Si(100) 2×1 with both atoms of every dimer bearing one H, etch step (*O)2(*SiH)SiF + HF(g) + H2O(g) → (*O)2SiF2 + *SiH2 + H2O(g) (HF breaking the Si-Si dimer bond, with H2O as the proton's relay; O inserted in two of its back bonds), 1.18 nm² cell; r2SCAN+rVV10; silicon-fluorine distance in the transition-state geometry, for the bond that forms 1.68 angstrom; oxygen-hydrogen distance in the transition-state geometry, for the bond that forms 1.02 angstrom; silicon-hydrogen distance in the transition-state geometry, for the bond that forms 2.35 angstrom; interatomic F-H distance in the activated complex (bond cleaved by the reaction) 1.48 angstrom; interatomic O-H distance in the activated complex (bond cleaved by the reaction) 1.03 angstrom; Si-Si interatomic distance at the saddle point, a bond the reaction breaks 2.92 angstrom
amorphous Ta2O5 surface with an OH density of 4.7 nm⁻², reaction [C5H7O2]* + MoCl5 → Cl* + [C5H7O2]MoCl4* at a full inhibitor layer of acetylacetone (enol) (bound by Hacac + OH* → C5H7O2* + H2O; 3.1 per nm²), less one molecule per cell,, 1.27 nm² cell; r2SCAN+rVV10 (remark: one patch of a glass that a learned potential made; the slab has a lower form); Bader net atomic charge of the reacting Ta at the saddle point 3.00 e; Bader net atomic charge of the reacting O at the saddle point -1.21 e; Bader net atomic charge of the reacting Mo at the saddle point 2.18 e; Bader net atomic charge of the reacting Cl at the saddle point -0.56 e